First-principles data

crystal	symmetry	case	functional	calculated Eg [eV]
VMo2TaSe8	P3m1	ε_[11-20] = +0.75%, uniaxial	HSE	0.0